Simulation summary

At the r2SCAN shifted to the HSE06 gap level, C-type InP3O9 shows a b-axis refractive index at 589 nm of 1.59, a refractive index (589 nm, 53° from c) of 1.59 and a refractive index at 589 nm in a direction 16° from the a axis of 1.60.
According to r2SCAN shifted to the HSE06 gap, BaCe2FeS5 [I4/mcm, no. 140] has an ordinary index no at 589 nm (E ⊥ c) of 2.86 and a refractive index nc at 589 nm of 3.69.
According to r2SCAN+U shifted to the HSE06 gap, CuCo2F6 [P4_2/mnm, no. 136] has an ordinary index no at 589 nm (E ⊥ c) of 1.59 and a refractive index nc at 589 nm of 1.62.
According to r2SCAN+rVV10 shifted to the HSE06 gap, CsPtS2 [Cmcm, no. 63] has a na(589 nm) of 1.69, a b-axis refractive index at 589 nm of 2.43 and a refractive index nc at 589 nm of 0.08.
According to r2SCAN shifted to the HSE06 gap, Nd3Si2O8Cl [C2/c, no. 15] has a refractive index (589 nm, 40° from c) of 1.85, a b-axis refractive index at 589 nm of 1.86 and a refractive index at 589 nm in a direction 31° from the a axis of 1.88.
At the r2SCAN+rVV10 shifted to the HSE06 gap level, SrPmAgTe3 [P21/m] shows a refractive index (589 nm, 19° from c) of 3.17, a refractive index at 589 nm in a direction 33° from the a axis of 3.25 and a b-axis refractive index at 589 nm of 3.37.
According to r2SCAN+rVV10 shifted to the HSE06 gap, BaLaCuTeS2 [Cmcm, no. 63] has a na(589 nm) of 2.75, a b-axis refractive index at 589 nm of 2.63 and a refractive index nc at 589 nm of 2.73.
At the r2SCAN shifted to the HSE06 gap level, CaP7 [P2_1/c, no. 14] shows a refractive index (589 nm, 20° from c) of 3.50, a b-axis refractive index at 589 nm of 3.92 and a refractive index at 589 nm in a direction 53° from the a axis of 4.30.
At the r2SCAN shifted to the HSE06 gap level, CuInZrS3 [P2_1/m, no. 11] shows a na(589 nm) of 3.24, a b-axis refractive index at 589 nm of 3.68 and an index of refraction at 589 nm for light polarized perpendicular to the ab-plane of 3.97.
According to r2SCAN+rVV10 shifted to the HSE06 gap, K2CoSe2 [Ibam, no. 72] has a na(589 nm) of 1.99, a b-axis refractive index at 589 nm of 2.00 and a refractive index nc at 589 nm of 2.19.
According to r2SCAN+rVV10 shifted to the HSE06 gap, Cs3Y2Br9 [R-3c, no. 167] has an ordinary index no at 589 nm (E ⊥ c) of 1.85 and a refractive index nc at 589 nm of 1.83.
According to r2SCAN shifted to the HSE06 gap, Sr3(BO3)P [P6_3/mmc, no. 194] has an ordinary index no at 589 nm (E ⊥ c) of 2.28 and a refractive index nc at 589 nm of 2.16.
According to r2SCAN shifted to the HSE06 gap, Na2HoYS4 [P2/m, no. 10] has an index of refraction at 589 nm for light polarized perpendicular to the ab-plane of 2.22, a b-axis refractive index at 589 nm of 2.35 and a na(589 nm) of 2.35.
According to r2SCAN+rVV10 shifted to the HSE06 gap, RbVH2Cl8 [P-1, no. 2] has an index of refraction at 589 nm for light polarized perpendicular to the ab-plane of 2.67, a RI at 589 nm (vibration direction 16° from b) of 3.28 and a refractive index at 589 nm in a direction 8° from the a axis of 3.47.
According to r2SCAN+U shifted to the HSE06 gap, CaMnP2O7 [P21/c] has a refractive index approximately perpendicular to (001) at a wavelength of 589 nm of 1.65, a refractive index at 589 nm in a direction 5° from the a axis of 1.67 and a b-axis refractive index at 589 nm of 1.68.
At the r2SCAN shifted to the HSE06 gap level, K3OsO4(OH)2 [P2_1/m, no. 11] shows a refractive index at 589 nm in a direction 9° from the a axis of 1.86, a refractive index approximately perpendicular to (001) at a wavelength of 589 nm of 2.09 and a b-axis refractive index at 589 nm of 2.12.
According to r2SCAN+rVV10 shifted to the HSE06 gap, C10H10Cl5FeN2 [Ama2, no. 40] has a na(589 nm) of 2.04, a b-axis refractive index at 589 nm of 1.80 and a refractive index nc at 589 nm of 1.99.
According to r2SCAN shifted to the HSE06 gap, Ba2Cu2SeSF2 [P4mm] has an ordinary index no at 589 nm (E ⊥ c) of 2.45 and a refractive index nc at 589 nm of 2.26.
At the r2SCAN+rVV10 shifted to the HSE06 gap level, K2S3 [Cmc2_1, no. 36] shows a na(589 nm) of 2.37, a b-axis refractive index at 589 nm of 1.88 and a refractive index nc at 589 nm of 2.10.
According to r2SCAN shifted to the HSE06 gap, Na3Sc3PuS8 [R-3m, no. 166] has an ordinary index no at 589 nm (E ⊥ c) of 2.72 and a refractive index nc at 589 nm of 2.26.
According to r2SCAN+rVV10 shifted to the HSE06 gap, C12H19BiCl2N2 [P-1, no. 2] has a na(589 nm) of 1.75, a RI at 589 nm (vibration direction 38° from b) of 1.83 and a refractive index (589 nm, 21° from c) of 1.88.
At the r2SCAN shifted to the HSE06 gap level, Yb4Ge3O9F6 [Cmcm] shows a na(589 nm) of 1.69, a b-axis refractive index at 589 nm of 1.68 and a refractive index nc at 589 nm of 1.65.
According to r2SCAN+rVV10 shifted to the HSE06 gap, Cu2FeInTe4 [I-4, no. 82] has an ordinary index no at 589 nm (E ⊥ c) of 2.23 and a refractive index nc at 589 nm of 2.13.
According to r2SCAN+rVV10 shifted to the HSE06 gap, Ra(H2PO2)2 [Ccce, no. 68] has a na(589 nm) of 1.67, a b-axis refractive index at 589 nm of 1.65 and a refractive index nc at 589 nm of 1.66.